DFT results

According to r²SCAN, NiPt6Si2 in C2/m has a volume-normalised absorption cross-section of a small spherical particle in water over 400–700 nm of 17 μm²/μm³ and a volume-normalised absorption cross-section of a small spherical particle in water over 700–1350 nm of 3.6 μm²/μm³.